Computed values

r2SCAN with HSE06 band edges run on NaBaP3O9 [P212121], interstitial Ba, in the growth that favours it most (remark: further charges may be stable) finished: formation energy with Fermi level at valence band top (charge +2) = -5.24 eV
r2SCAN with HSE06 band edges run on BaGaF5 [P212121], Zn on Ga's site, in the growth that favours it most (remark: further charges may be stable; Its formation energy is below zero at every Fermi level, so either the crystal takes up this defect in bulk, or a competing phase that would limit it isn't listed) finished: formation energy with Fermi level at valence band top (charge 0) = -0.21 eV, formation energy with Fermi level at valence band top (charge -1) = 3.41 eV
r2SCAN+rVV10 with HSE06 band edges run on Ba2ZnSb2 [Ibam], Zn vacancy (V_Zn), at the allowed chemical potentials that minimize its formation energy finished: formation energy with Fermi level at valence band top (charge 0) = 1.00 eV, formation energy with Fermi level at valence band top (charge -1) = 1.02 eV, formation energy with Fermi level at valence band top (charge -2) = 1.10 eV
r2SCAN with HSE06 band edges run on Zr2Pt2GaBi [I-42d], Bi vacancy, in the growth that favours it most (remark: further charges may be stable) finished: formation energy with Fermi level at valence band top (charge 0) = 3.32 eV, formation energy with Fermi level at valence band top (charge -1) = 4.03 eV, formation energy with Fermi level at valence band top (charge -2) = 4.92 eV, formation energy with Fermi level at valence band top (charge -3) = 6.08 eV
r2SCAN+rVV10 with HSE06 band edges run on C19H13BrO3S [P-1], H vacancy (V_H), 2i, frac. coords. 0.44 0.95 0.29, atomic μ fixed by the host's decomposition phases (remark: further charges may be stable) finished: formation energy with Fermi level at valence band top (charge 0) = 1.14 eV, formation energy with Fermi level at valence band top (charge -1) = 3.50 eV
r2SCAN with HSE06 band edges run on Cu2CdSiSe4 [Pmn21], Cr dopant on a Cu site (Cr_Cu), at the allowed chemical potentials that minimize its formation energy finished: formation energy with Fermi level at valence band top (charge +1) = 0.72 eV, formation energy with Fermi level at valence band top (charge 0) = 1.53 eV
r2SCAN with HSE06 band edges run on chalcopyrite CdSiAs2 [I-42d], C on As's site, in the growth that favours it most finished: formation energy with Fermi level at valence band top (charge 0) = 2.79 eV, formation energy with Fermi level at valence band top (charge -1) = 2.81 eV
r2SCAN with HSE06 band edges run on AgCd2AlO4 [I-42m], N dopant on an O site (N_O), reservoirs: phases into which the host would decompose (remark: further charges may be stable) finished: formation energy with Fermi level at valence band top (charge +1) = 5.33 eV, formation energy with Fermi level at valence band top (charge 0) = 4.51 eV, formation energy with Fermi level at valence band top (charge -1) = 5.95 eV
r2SCAN+rVV10 with HSE06 band edges run on Ge2P2S6 [Pc], interstitial H, in the growth that favours it most finished: formation energy with Fermi level at valence band top (charge +1) = 0.17 eV, formation energy with Fermi level at valence band top (charge -1) = 3.06 eV
r2SCAN with HSE06 band edges run on stannite Cu2BeSnS4, S vacancy (V_S), at the allowed chemical potentials that minimize its formation energy finished: formation energy with Fermi level at valence band top (charge 0) = 1.10 eV, formation energy with Fermi level at valence band top (charge -1) = 2.61 eV, formation energy with Fermi level at valence band top (charge -2) = 4.07 eV
r2SCAN with HSE06 band edges run on SrP2 [P21/c], O dopant on a P site (O_P), at (0.29, 0.63, 0.93), Wyckoff 4e, for the growth condition that minimizes the defect's E_f (remark: further charges may be stable) finished: formation energy with Fermi level at valence band top (charge +1) = 1.24 eV, formation energy with Fermi level at valence band top (charge -1) = 2.56 eV
r2SCAN with HSE06 band edges run on rock-salt MgS [Fm-3m], F on S's site, in the growth that favours it most finished: formation energy with Fermi level at valence band top (charge +1) = -1.61 eV
r2SCAN+rVV10 with HSE06 band edges run on SiSe2 [I4/mcm], Se vacancy (V_Se), at the allowed chemical potentials that minimize its formation energy finished: formation energy with Fermi level at valence band top (charge 0) = 1.65 eV, formation energy with Fermi level at valence band top (charge -1) = 3.98 eV, formation energy with Fermi level at valence band top (charge -2) = 7.05 eV
r2SCAN with HSE06 band edges run on AgAlSeS [Cc], N on S's site, in the growth that favours it most (remark: further charges may be stable) finished: formation energy with Fermi level at valence band top (charge 0) = 2.62 eV, formation energy with Fermi level at valence band top (charge -1) = 3.32 eV
r2SCAN+rVV10 with HSE06 band edges run on CsTmZnTe3 [Cmcm], Cs-on-Tm antisite (Cs_Tm), at the allowed chemical potentials that minimize its formation energy (remark: further charges may be stable) finished: formation energy with Fermi level at valence band top (charge -1) = 2.79 eV, formation energy with Fermi level at valence band top (charge -2) = 3.57 eV
r2SCAN+rVV10 with HSE06 band edges run on GeNb2Te4 [P21/c], Te vacancy (V_Te), at (0.37, 0.74, 0.12), Wyckoff 4e, for the growth condition that minimizes the defect's E_f finished: formation energy with Fermi level at valence band top (charge 0) = 1.94 eV, formation energy with Fermi level at valence band top (charge -1) = 2.20 eV